CuGaZr (Imm2), neutral Ga vacancy, 24 atoms per supercell, pure elements as reference / DFT (PBEsol) / formation energy E_f 3.10 eV
ordered Cd0.125Hg0.875S0.5Se0.5 (Pm), neutral S antisite on the Se site (site 1 of 4), 32 atoms per supercell, pure elements as reference / PET-OMat-S (machine-learned potential) / formation energy E_f 0.15 eV
ordered Ge3.5Si1.5C2 (Cm), neutral C vacancy (site 3 of 4), 42 atoms per supercell, pure elements as reference / DFT (PBEsol) / formation energy E_f 0.23 eV
InSe4Sn3 (P4/mmm), neutral Se vacancy (next to 6 Sn), 32 atoms per supercell, pure elements as reference / r2SCAN+SOC (remark: doubtful: it includes the strain energy of another functional's geometry) / formation energy E_f 2.13 eV
SnPt3S2Se6, neutral Se vacancy (site 6 of 6) in a sheet, 36-atom cell, from the pure elements / HSE06 hybrid DFT / formation energy E_f 2.22 eV
beta-Cl3Tc, neutral native Cl interstitial, in the chlorine-rich limit, using a cell of 32 atoms / r2SCAN+rVV10 / formation energy E_f 1.67 eV
CaNbPd6 (P4/mmm), neutral Ca vacancy, 32 atoms per supercell, pure elements as reference / r2SCAN meta-GGA (remark: doubtful) / formation energy E_f 3.58 eV
C4Nb3Ti5 (Cm), neutral B at an interstitial site, 24 atoms per supercell, pure elements as reference / r2SCAN meta-GGA / formation energy E_f -1.17 eV
ordered PbSnS0.5Se1.5 (R-3m), neutral Sn vacancy, 32 atoms per supercell, pure elements as reference / DFT (PBEsol) / formation energy E_f 1.35 eV
Hg5MgSeTe5 (P1), neutral Hg vacancy (site 3 of 5), 36 atoms per supercell, pure elements as reference / r2SCAN+D3(BJ)-ATM / formation energy E_f 1.69 eV
NbW2MoSe8 (Cm), neutral Nb-on-W antisite (site 2 of 2), 24-atom cell, from the pure elements / rVV10 / formation energy E_f -0.96 eV
BNiRh2Sc (P4/mmm), neutral Sc vacancy, 30 atoms per supercell, pure elements as reference / HSE06 hybrid DFT (remark: doubtful: it includes the strain energy of another functional's geometry) / formation energy E_f 6.32 eV
IrRuSnTi (I-4m2), neutral Ru antisite on the Sn site, 32 atoms per supercell, pure elements as reference / optB88-vdW (remark: doubtful: it includes the strain energy of another functional's geometry) / formation energy E_f 0.66 eV
ordered Sn0.0625Ge0.875Si0.0625 (P3m1), neutral Si antisite on the Sn site, 64 atoms per supercell, pure elements as reference / WC (remark: doubtful: it includes the strain energy of another functional's geometry) / formation energy E_f -0.35 eV
As2Sc3Te (P63/mmc), neutral As vacancy, 48 atoms per supercell, pure elements as reference / r2SCAN meta-GGA / formation energy E_f 4.29 eV
Pt3Se8Ti (P-3m1), neutral Ti antisite on the Pt site (site 1 of 2), 36 atoms per supercell, pure elements as reference / optB88-vdW (remark: doubtful: it includes the strain energy of another functional's geometry) / formation energy E_f -2.02 eV
K2Na2SSe (P4mm), neutral K vacancy (13-fold site), 24-atom cell, from the pure elements / r2SCAN meta-GGA / formation energy E_f 3.28 eV
Al2Ga3InP6 (Pmm2), neutral Ga antisite on the P site (site 1 of 6), 24 atoms per supercell, pure elements as reference / PET-OMat-S (machine-learned potential) / formation energy E_f 2.51 eV
Au4GaSb2Sn (I4/mmm), neutral Ga vacancy, 32 atoms per supercell, pure elements as reference / HSE06 hybrid DFT (remark: doubtful: it includes the strain energy of another functional's geometry) / formation energy E_f 0.79 eV
Bi2Sb4Se4Te5 (P1), neutral Se antisite on the Sb site (site 2 of 4), 30 atoms per supercell, pure elements as reference / HSE06+D3(BJ) (remark: doubtful: it includes the strain energy of another functional's geometry) / formation energy E_f 1.40 eV
double perovskite Ba2CdO6W, neutral Ba vacancy, 30 atoms per supercell, pure elements as reference / r2SCAN meta-GGA / formation energy E_f 9.72 eV
Pd7Te (Fm-3m), neutral Pd antisite on the Te site, in the tellurium-rich limit, using a cell of 32 atoms / vdW-DF (remark: doubtful: it includes the strain energy of another functional's geometry) / formation energy E_f -0.53 eV
Cu3LiMnSe4 (P-43m), neutral Cu vacancy, 36 atoms per supercell, pure elements as reference / PET-OMat-S (machine-learned potential) / formation energy E_f 0.67 eV
ordered In0.8Al0.2P0.4As0.6 (Imm2), neutral In antisite on the As site (site 3 of 3), 30 atoms per supercell, pure elements as reference / r2SCAN+D3(BJ) / formation energy E_f 3.21 eV